Calculated properties

Task: estimate the DD-PBE0 on HSE06 geometries result for a Zn–Li defect pair (Zn_Al–Li_Al) in w-AlN (charge 0, spin 3/2, about Cs symmetry, nucleus: Al with 4 N at 1.86 to 1.89 Å, 3.82 Å from the atom with the most spin, mean of 2 alike) (remark: the isotropic part lacks core polarization).
Answer: ²⁷Al Fermi contact coupling A_iso -8.76 MHz and ²⁷Al dipolar hyperfine coupling b (A∥ = a_iso + 2b) 0.33 MHz